Simulation summary

When Cu2Ag3Al (P2/m) is calculated with PET-MAD-S 1.6 (machine-learned potential), the arithmetic mean of the Voigt and Reuss shear moduli is 29.34 GPa, the Young's modulus E in the Hill approximation is 80.42 GPa and the highest Γ-point phonon frequency of the simulation cell is 261.0 cm-1. We ran MACE-MPA-0+D3(BJ) (machine-learned potential) on Li4TaNb3O12 (R3) and found that its arithmetic mean of the Voigt and Reuss shear moduli is 64.73 GPa, its Young's modulus E in the Hill approximation is 162.8 GPa, its highest Γ-point phonon frequency of the simulation cell is 878.4 cm-1, its ΔE_mix vs. R3c LiTaO3 and R3c LiNbO3 is -4.786 meV/atom, its Poisson's ratio (Voigt–Reuss–Hill average) is 0.257 and its isotropic aggregate VP is 6.136 km s⁻¹. When In2Ga2Sb3P (R3m) is calculated with SevenNet-l3i5 (machine-learned potential), the arithmetic mean of the Voigt and Reuss shear moduli is 18.22 GPa, the Young's modulus E in the Hill approximation is 46.82 GPa, the elastic modulus C11 is 61.09 GPa, the elastic modulus C12 is 22.71 GPa, the elastic modulus C13 is 21.76 GPa and the elastic modulus C33 is 72.20 GPa. When CoAgAs4 (P2_1/c) is calculated with PET-OMat-S (machine-learned potential), the arithmetic mean of the Voigt and Reuss shear moduli is 42.69 GPa, the Young's modulus E in the Hill approximation is 111.2 GPa, the Poisson's ratio (Voigt–Reuss–Hill average) is 0.303, the isotropic aggregate VP is 4.587 km s⁻¹, the polycrystalline transverse sound velocity is 2.439 km s⁻¹ and the Debye temperature from elastic wave velocities is 309.7 K. When Rb2NaAgTi2O6 (C2) is calculated with MACE-MPA-0 (machine-learned potential), the arithmetic mean of the Voigt and Reuss shear moduli is 19.98 GPa, the Young's modulus E in the Hill approximation is 53.88 GPa, the highest Γ-point phonon frequency of the simulation cell is 751.2 cm-1, the Poisson's ratio (Voigt–Reuss–Hill average) is 0.348, the isotropic aggregate VP is 4.472 km s⁻¹ and the polycrystalline transverse sound velocity is 2.157 km s⁻¹. We ran PET-OMat-S (machine-learned potential) on ordered Si0.75Ge2.25N4 (P1) (remark: doubtful: the cell isn't fully relaxed) and found that its arithmetic mean of the Voigt and Reuss shear moduli is 97.58 GPa, its Young's modulus E in the Hill approximation is 246.7 GPa, its highest Γ-point phonon frequency of the simulation cell is 916.3 cm-1, its ΔE_mix vs. P31c Ge3N4 and P31c Si3N4 is 1.137 meV/atom, its Poisson's ratio (Voigt–Reuss–Hill average) is 0.264 and its isotropic aggregate VP is 8.067 km s⁻¹. We ran PET-OMat-S (machine-learned potential) on SrAgNiAs2 (I-4m2) and found that its arithmetic mean of the Voigt and Reuss shear moduli is 23.85 GPa, its Young's modulus E in the Hill approximation is 64.19 GPa, its elastic modulus C11 is 108.5 GPa, its elastic modulus C12 is 44.89 GPa, its elastic modulus C13 is 54.18 GPa and its elastic modulus C33 is 99.33 GPa. We ran DFT-PBEsol on Sc2InGaO6 (R3) and found that its arithmetic mean of the Voigt and Reuss shear moduli is 74.15 GPa, its Young's modulus E in the Hill approximation is 196.3 GPa, its highest Γ-point phonon frequency of the simulation cell is 634.0 cm-1, its ΔE_mix vs. R3c ScInO3 and R3c ScGaO3 is 10.69 meV/atom, its Poisson's ratio (Voigt–Reuss–Hill average) is 0.324 and its isotropic aggregate VP is 7.258 km s⁻¹. We ran PET-OMat-S (machine-learned potential) on ordered AlAs0.5Sb0.5 (R3m) and found that its arithmetic mean of the Voigt and Reuss shear moduli is 32.46 GPa, its Young's modulus E in the Hill approximation is 81.82 GPa, its elastic modulus C11 is 104.7 GPa, its elastic modulus C12 is 34.60 GPa, its elastic modulus C13 is 29.56 GPa and its elastic modulus C33 is 115.1 GPa. We ran MEAM (force field) on Fe2Co4Ni (C2/m) and found that its arithmetic mean of the Voigt and Reuss shear moduli is 70.67 GPa, its Young's modulus E in the Hill approximation is 189.7 GPa, its Poisson's ratio (Voigt–Reuss–Hill average) is 0.342, its isotropic aggregate VP is 5.883 km s⁻¹, its polycrystalline transverse sound velocity is 2.883 km s⁻¹ and its Debye temperature from elastic wave velocities is 429.2 K. When VTa2NbO8 (Cmm2) is calculated with CHGNet 0.3.0 (machine-learned potential), the arithmetic mean of the Voigt and Reuss shear moduli is 45.53 GPa, the Young's modulus E in the Hill approximation is 125.2 GPa, the Poisson's ratio (Voigt–Reuss–Hill average) is 0.375, the isotropic aggregate VP is 5.599 km s⁻¹, the polycrystalline transverse sound velocity is 2.507 km s⁻¹ and the Debye temperature from elastic wave velocities is 366.7 K. When AuSbTe2 (R3m) is calculated with PET-MAD-S 1.6 (machine-learned potential), the arithmetic mean of the Voigt and Reuss shear moduli is 19.60 GPa, the Young's modulus E in the Hill approximation is 51.51 GPa, the elastic modulus C11 is 78.35 GPa, the elastic modulus C12 is 32.43 GPa, the elastic modulus C13 is 33.89 GPa and the elastic modulus C33 is 61.16 GPa. When WGeSi (I4mm) is calculated with PET-OMat-S (machine-learned potential), the arithmetic mean of the Voigt and Reuss shear moduli is 138.2 GPa, the Young's modulus E in the Hill approximation is 333.1 GPa, the elastic modulus C11 is 325.9 GPa, the elastic modulus C12 is 136.8 GPa, the elastic modulus C13 is 91.96 GPa and the elastic modulus C33 is 404.0 GPa. When W2MoGe2Si4 (Imm2) is calculated with SevenNet-l3i5 (machine-learned potential), the arithmetic mean of the Voigt and Reuss shear moduli is 94.41 GPa, the Young's modulus E in the Hill approximation is 247.5 GPa, the Poisson's ratio (Voigt–Reuss–Hill average) is 0.311, the isotropic aggregate VP is 6.069 km s⁻¹, the polycrystalline transverse sound velocity is 3.181 km s⁻¹ and the Debye temperature from elastic wave velocities is 436.8 K. We ran PET-OMat-S+D3(BJ) (machine-learned potential) on Hf2SSe3 (P-3m1) and found that its arithmetic mean of the Voigt and Reuss shear moduli is 27.45 GPa, its Young's modulus E in the Hill approximation is 66.29 GPa, its elastic modulus C11 is 121.7 GPa, its elastic modulus C12 is 26.64 GPa, its elastic modulus C13 is 9.38 GPa and its elastic modulus C33 is 46.99 GPa. When Hg5Se2Te3 (Imm2) is calculated with DFT-PBE (remark: doubtful), the arithmetic mean of the Voigt and Reuss shear moduli is 13.08 GPa, the Young's modulus E in the Hill approximation is 35.07 GPa, the Poisson's ratio (Voigt–Reuss–Hill average) is 0.341, the isotropic aggregate VP is 2.695 km s⁻¹, the polycrystalline transverse sound velocity is 1.324 km s⁻¹ and the Debye temperature from elastic wave velocities is 136.1 K. We ran SevenNet-0 (machine-learned potential) on HfZrGe2O8 (I-4) and found that its arithmetic mean of the Voigt and Reuss shear moduli is 79.61 GPa, its Young's modulus E in the Hill approximation is 211.8 GPa, its highest Γ-point phonon frequency of the simulation cell is 725.0 cm-1, its ΔE_mix vs. I41/a HfGeO4 and I41/a ZrGeO4 is 0.339 meV/atom, its Poisson's ratio (Voigt–Reuss–Hill average) is 0.331 and its isotropic aggregate VP is 6.688 km s⁻¹. We ran SevenNet-0 (machine-learned potential) on Sr2TaTiO6 (Fm-3m) and found that its arithmetic mean of the Voigt and Reuss shear moduli is 79.10 GPa, its Young's modulus E in the Hill approximation is 204.3 GPa, its highest Γ-point phonon frequency of the simulation cell is 719.8 cm-1, its Poisson's ratio (Voigt–Reuss–Hill average) is 0.291, its isotropic aggregate VP is 6.466 km s⁻¹ and its polycrystalline transverse sound velocity is 3.509 km s⁻¹. When wurtzite AlAs (P6_3mc) is calculated with revPBE, the arithmetic mean of the Voigt and Reuss shear moduli is 38.42 GPa, the Young's modulus E in the Hill approximation is 96.16 GPa, the elastic modulus C11 is 120.7 GPa, the elastic modulus C12 is 42.31 GPa, the elastic modulus C13 is 29.28 GPa and the elastic modulus C33 is 136.9 GPa. When AlAs (F-43m) is measured, the shear modulus is 44 GPa and the Young's modulus is 116 GPa. When Sn3GeSi4C8 (R3m) is calculated with PET-MAD-S 1.6 (machine-learned potential), the arithmetic mean of the Voigt and Reuss shear moduli is 131.8 GPa, the Young's modulus E in the Hill approximation is 318.2 GPa, the elastic modulus C11 is 378.4 GPa, the elastic modulus C12 is 94.97 GPa, the elastic modulus C13 is 63.21 GPa and the elastic modulus C33 is 428.2 GPa. We ran DFT-r2SCAN on Pd3PtS4 (Fmmm) and found that its arithmetic mean of the Voigt and Reuss shear moduli is 24.62 GPa, its Young's modulus E in the Hill approximation is 69.07 GPa, its ΔE_mix vs. P42/mmc PtS and P42/mmc PdS is -1.176 meV/atom, its Poisson's ratio (Voigt–Reuss–Hill average) is 0.403, its isotropic aggregate VP is 4.614 km s⁻¹ and its polycrystalline transverse sound velocity is 1.863 km s⁻¹. When Hg2ZnTe3 (Imm2) is calculated with PET-OMat-S (machine-learned potential), the arithmetic mean of the Voigt and Reuss shear moduli is 15.74 GPa, the Young's modulus E in the Hill approximation is 41.05 GPa and the Poisson's ratio (Voigt–Reuss–Hill average) is 0.304. We ran DFT-PBEsol on Y2Sc2Si3 (P-6m2) and found that its arithmetic mean of the Voigt and Reuss shear moduli is 23.27 GPa, its Young's modulus E in the Hill approximation is 62.44 GPa, its elastic modulus C11 is 108.4 GPa, its elastic modulus C12 is 67.61 GPa, its elastic modulus C13 is 43.74 GPa and its elastic modulus C33 is 80.49 GPa. We ran DFT-PBE on Ta4As3P (C2) and found that its arithmetic mean of the Voigt and Reuss shear moduli is 105.0 GPa, its Young's modulus E in the Hill approximation is 264.3 GPa, its highest Γ-point phonon frequency of the simulation cell is 355.0 cm-1, its ΔE_mix vs. I41md TaAs and I41md TaP is 11.57 meV/atom, its Poisson's ratio (Voigt–Reuss–Hill average) is 0.259 and its isotropic aggregate VP is 5.218 km s⁻¹. We ran PET-OMat-S (machine-learned potential) on Fe5Co2 (C2/m) and found that its arithmetic mean of the Voigt and Reuss shear moduli is 84.13 GPa, its Young's modulus E in the Hill approximation is 213.6 GPa, its Poisson's ratio (Voigt–Reuss–Hill average) is 0.269, its isotropic aggregate VP is 5.692 km s⁻¹, its polycrystalline transverse sound velocity is 3.198 km s⁻¹ and its Debye temperature from elastic wave velocities is 470.0 K. When InGa2Al3As4P2 (P1) is calculated with GFN1-xTB (tight binding), the arithmetic mean of the Voigt and Reuss shear moduli is 24.10 GPa, the Young's modulus E in the Hill approximation is 62.99 GPa, the highest Γ-point phonon frequency of the simulation cell is 414.9 cm-1, the Poisson's ratio (Voigt–Reuss–Hill average) is 0.307, the HV (empirical estimate) is 3.639 GPa and the isotropic aggregate VP is 4.513 km s⁻¹. We ran MACE-MPA-0 (machine-learned potential) on Li4H8O4IBr2Cl (Pm) and found that its arithmetic mean of the Voigt and Reuss shear moduli is 10.78 GPa, its Young's modulus E in the Hill approximation is 27.97 GPa, its highest Γ-point phonon frequency of the simulation cell is 3424 cm-1, its Poisson's ratio (Voigt–Reuss–Hill average) is 0.297, its isotropic aggregate VP is 3.854 km s⁻¹ and its polycrystalline transverse sound velocity is 2.072 km s⁻¹. When MoNbO4 (P-421m) is calculated with CHGNet 0.3.0 (machine-learned potential) (remark: doubtful: it relaxed to a cell whose proportions differ from the given one's by over 8%), the arithmetic mean of the Voigt and Reuss shear moduli is 42.87 GPa, the Young's modulus E in the Hill approximation is 118.7 GPa, the elastic modulus C11 is 190.2 GPa, the elastic modulus C12 is 160.0 GPa, the elastic modulus C13 is 149.6 GPa and the elastic modulus C33 is 258.8 GPa. We ran PET-OMAD-S+D3(BJ) (machine-learned potential) on In6Sb3PAs2 (P3m1) and found that its arithmetic mean of the Voigt and Reuss shear moduli is 21.44 GPa, its Young's modulus E in the Hill approximation is 56.68 GPa, its elastic modulus C11 is 85.29 GPa, its elastic modulus C12 is 36.59 GPa, its elastic modulus C13 is 34.78 GPa and its elastic modulus C33 is 93.85 GPa. When TaNbC2 (C2) is calculated with PET-OMat-S (machine-learned potential), the arithmetic mean of the Voigt and Reuss shear moduli is 124.2 GPa, the Young's modulus E in the Hill approximation is 320.2 GPa, the highest Γ-point phonon frequency of the simulation cell is 750.5 cm-1, the Poisson's ratio (Voigt–Reuss–Hill average) is 0.289, the isotropic aggregate VP is 6.460 km s⁻¹ and the polycrystalline transverse sound velocity is 3.519 km s⁻¹. We ran EAM (force field) on FeCoNi (P3m1) and found that its arithmetic mean of the Voigt and Reuss shear moduli is 42.26 GPa, its Young's modulus E in the Hill approximation is 116.0 GPa, its elastic modulus C11 is 268.4 GPa, its elastic modulus C12 is 111.7 GPa, its elastic modulus C13 is 74.38 GPa and its elastic modulus C33 is 308.6 GPa. Measurements on FeCoNi (Fm-3m) find a shear modulus of 60 GPa (polycrystal) and a Young's modulus of 162 GPa (polycrystal). We ran SevenNet-l3i5 (machine-learned potential) on Li4Ge4TaNb3O20 (Pm) and found that its arithmetic mean of the Voigt and Reuss shear moduli is 43.81 GPa, its Young's modulus E in the Hill approximation is 113.6 GPa, its highest Γ-point phonon frequency of the simulation cell is 907.3 cm-1 and its ΔE_mix vs. Pnma LiGeNbO5 and Pnma LiGeTaO5 is 0.588 meV/atom.